When the (001) surface plane of Mo4PdInN2 (P2/m) is calculated with r2SCAN meta-GGA, the workfunction is 4.50 eV.
When W2ReSi6 (Fmmm) (compare: mixture) is calculated with BEEF-vdW, the BEEF-vdW formation energy is -0.288 eV atom⁻¹, the BEEF-vdW ensemble spread in E_form is 0.270 eV atom⁻¹, the spread in the energy relative to the mixture of competing phases is 29 meV atom⁻¹ and the ensemble probability of stability against decomposition into its competing phases is 8 %.
When Hf2Pt2SnGe (P-4m2) is calculated with r2SCAN+rVV10, the K_0 is 162 GPa.
We ran G0W0@r2SCAN (with r2SCAN's spin-orbit coupling added) on PbTeSe3 (R3c) and found that its calculated smallest direct gap from G0W0 with spin-orbit coupling is 1.06 eV and its calculated energy of the minimum direct gap above E_g in G₀W₀ with SO coupling is 0.00 eV.
When Ti7MoN8 (R-3m) is calculated with r2SCAN meta-GGA, the density is 5.91 g/cm^3, the energy above the convex hull of competing phases is 40 meV atom⁻¹, the E_coh is 6.52 eV atom⁻¹ and the D(E_F) is 0.42 per eV per atom.
When interstitial H in MoTc2Si (Fm-3m) is calculated with r2SCAN meta-GGA, the binding energy (BE) of one additional H atom is -1.00 eV, the effective volume of one added hydrogen atom is 3.0 Å3 and the net spin moment change of the simulation cell after inserting one hydrogen atom is 0.00 Bohr magnetons.
We ran r2SCAN meta-GGA on Co2Ge3 (C2/c) (remark: the magnetic order is undecided) and found that its net magnetic moment μ is 0.03 Bohr magnetons per atom.
We ran r2SCAN meta-GGA on BaGa4O7 (P63/m) and found that its shear modulus is 70 GPa and its tensile modulus is 183 GPa.